Q: What does r2SCAN give for Sn(C)-H(i) in carbon (Fd-3m, no. 227) (defect charge of +1) (remark: such values missed their lab check)?
A: The initial-state ΔE_B(C 1s) w.r.t. perfect crystal (avg. of 3 atoms at r = 3.0 Å from defect center, higher-valued of 2 site types at this r) is 1.02 eV.

Task: estimate the LDA result for aluminum and tungsten co-doped tetragonal-phase Hf0.5Zr0.5O2 (P42/nmc), at 12.5% and 6.25% of cation sites, respectively (relaxed lattice parameters and positions (zero stress), one Hf13Zr13Al4W2O64 SQS, no configurational averaging) (remark: not checked against measurements; the tetragonal cell is distorted, and is tetragonal only on average).
Answer: shortest lattice parameter of the pseudocubic cell 4.982 Å, median of the three pseudocubic lattice parameters 4.992 Å and longest pseudocubic lattice parameter 5.141 Å

Q: What does LDA give for a 5-layer stack of WSe2 in AbA CaC BcB CbC BcB stacking (stacking sequence read from the bottom up, capital letters denote anions) (remark: not checked against measurements; the LDA lacks long-range dispersion)?
A: The interlayer binding energy per interface is 12.93 meV/Å².

Q: What does HSE06-D3(BJ) on r2SCAN+rVV10 geometries give for a MoS2–WS2 bilayer stacked AbA–CbC with the upper WS2 layer rotated in plane by 180° (stacking written from the bottom layer up, anion sites capitalized, lattice mismatch fully accommodated by strain) (remark: not checked against measurements)?
A: The electrostatic potential of the top vacuum region relative to the bottom one is 21.7 mV.

Task: estimate the rev-vdW-DF2 result for adsorbed Co(CH3CH(CH2)NC(CH3)NCH(CH3)CH3) on Co(0001).
Answer: q_ads (Bader) -0.50 e, ΔΦ_ads at an area of 1.33 nm² per adsorbate -1.37 eV and highest harmonic wavenumber of the adsorbate 3048 1/cm

Q: What does ωB97M-V/SMD//B3LYP-D4 give for the aqueous cleavage of the B-N bond of B(OH)2-NHBH2 (a cluster model of boron nitride) by H3PO4 (3 extra explicit H2O, [etchant] = 1 M, associative pathway) (remark: this method missed its lab check)?
A: The activation free energy at 25 °C (largest rise from the reactants or any earlier minimum) is 91.1 kJ mol⁻¹, the per-bond log10 TST rate (rate in s⁻¹) for 1 M etchant at T = 25 °C is -3.2 and the common logarithm of the per-bond second-order rate constant k_2 in L mol⁻¹ s⁻¹ (Eyring theory, 25 °C, infinite dilution) is -3.2.

Q: What does HSE06 on r2SCAN geometries give for a Zn atom (neighbours O at 1.92, 1.98 and 1.99 Å; nearest metal Zn at 2.70 Å; 1.83 Å from the defect) at an O vacancy (charge +1; the missing O was bonded to 1 Ga and 2 Zn; nearest metals Ga at 1.8 Å, Zn at 1.8 Å, Zn at 1.8 Å, Zn at 3.1 Å and Zn at 3.4 Å) in amorphous Ga-Zn oxide (Ga:Zn = 1:5) (remark: a learned potential made the glass; this form is never the stable one in HSE06)?
A: The s-orbital spin population in the atom's PAW sphere is 0.012 electrons, the p spin population ρ_p inside the atom's PAW sphere is 0.011 electrons and the d spin density integrated over the atom's PAW sphere is 0.016 electrons.

Task: estimate the LDA result for 2L ZrSe2 with antiparallel AbC-AcB stacking order (under a normal load of 1 GPa, stacking sequence read from the bottom, uppercase = anion) (remark: not checked against measurements; rough, as the gap is nearly or fully closed).
Answer: calculated bandgap energy 0.13 eV

Task: estimate the RPBE//rev-vdW-DF2 result for Al–Cl bond cleavage in adsorbed Al(CH3CH(CH2)CH3)Cl to give adsorbed Al(CH3CH(CH2)CH3) and Cl on Al/Rh-terminated RhAl(110).
Answer: activation energy from the adsorbed reactant 0.13 eV

Task: estimate the PBEsol result for Ir self-diffusion along a Σ5 (310)[001] symmetric tilt GB in face-centered cubic Ir (remark: the same calculation in r2SCAN missed its lab check).
Answer: migration activation energy of Ir monovacancies along [001] 1.40 eV, migration activation energy of Ir monovacancies along [1-30] 1.50 eV, E_m^SIA along [001] for Ir 0.46 eV and E_m^SIA along [1-30] for Ir 0.38 eV

Task: estimate the rev-vdW-DF2 result for adsorbed Cu(P(CH3)3) on Cu(111).
Answer: d_min(Cu_ads-Cu_surf) 2.40 Å, length of the Cu–P bond in the adsorbed state 2.20 Å and length of the C–P bond in the adsorbed state 1.83 Å

Task: estimate the ωB97M-V//r2SCAN+rVV10 result for the reaction O-Mo(NtBu)2(NMe2)* + H → O-Mo(NtBu)2* + HNMe2 (ligand's removal by a hydrogen atom; following O-H* + Mo(NtBu)2(NMe2)2 → O-Mo(NtBu)2(NMe2)* + HNMe2; the grafted Mo is bonded to one O of the surface) on α-cristobalite SiO2(101) with 4.9 single silanols per nm² (1.63 nm² cell) (remark: not checked against measurements; the surface has already gained unpaired spins).
Answer: E_ads before reaction (negative = bound) -0.91 eV

Task: estimate the transition-state theory on optB88-vdW//r2SCAN+rVV10 result for the reaction O-H* + HfCl4 → O-HfCl3* + HCl at a full inhibitor layer of bis(dimethylamino)dimethylsilane (bound by SiMe2(NMe2)2 + 2 H* → SiC4H13N* + C2H7N; 2.0 per nm²), less one molecule per cell, on amorphous WO3 with 4.1 OH per nm² (a model of tungsten's native oxide) (1.46 nm² cell, gas at 10 Pa) (remark: not checked against measurements; one patch of a glass that a learned potential made; with estimated vibrations).
Answer: activation energy from the local Arrhenius slope for gaseous product desorption at 250 °C 0.44 eV and log10 k_des (k_des in s⁻¹) for the gaseous product at 250 °C 11.7

Q: What does LAK on r2SCAN geometries give for a Zn atom (neighbours O at 1.93, 1.98, 2.02 and 2.19 Å; H at 1.80 Å; nearest metal Zn at 2.85 Å; 1.8 Å from the defect) at interstitial H (charge 0; as H on metal; nearest metals Zn at 1.8 Å, Zn at 1.8 Å, Ga at 2.4 Å, Ga at 2.7 Å and Zn at 3.0 Å) in In-Ga-Zn oxide (amorphous, 1:3:6 metal atomic ratio) (remark: a learned potential made the glass; the structure isn't a minimum in HSE06; the isotropic part lacks core polarization; this form is never the stable one in HSE06)?
A: The a_iso(⁶⁷Zn) is -33.3 MHz, the principal ⁶⁷Zn HFCC (smallest in magnitude) is -19.8 MHz, the ⁶⁷Zn HFC tensor principal value of intermediate magnitude is -37.2 MHz and the ⁶⁷Zn hyperfine principal value (largest in magnitude) is -43.1 MHz.

Q: What does PBEsol give for ZrO2 in the tetragonal P42/nmc structure with Dy replacing 18.8% of the cations, charge-balanced by vacancies on 4.69% of the O sites (relaxed lattice parameters and positions (zero stress), one Zr26Dy6O61 SQS, no configurational averaging) (remark: the same calculation in r2SCAN+rVV10 missed its lab check; the polar phase is strongly distorted; a more distorted form of the stress-free polar phase is lower; nearer to cubic than to tetragonal)?
A: The ΔE relative to the polar Pca2_1 phase is -68.9 meV per formula unit.

Task: estimate the r2SCAN+rVV10 on rescaled rev-vdW-DF2 geometries result for outward hopping of O at the Al termination of Al3Ta(110) (most weakly bound atom of a 10.0 atoms/nm² O adlayer (7 per cell), the rest remaining adsorbed, from its most stable site at a depth of 2.15–5 Å to its most stable subsurface site within 2.15 Å of the surface) (remark: not checked against measurements).
Answer: overall energy barrier without zero-point correction 0.22 eV